Computed values

Task: estimate the MEAM (force field) result for Cr5Co [Cmmm] (remark: without LO-TO splitting).
Answer: highest Γ-point phonon frequency 258 cm⁻¹

Q: What does DFT-LDA give for BeZnSi2As4 [C2] (remark: doubtful: it includes the strain energy of another functional's geometry)?
A: The E_f is -0.18 eV per atom.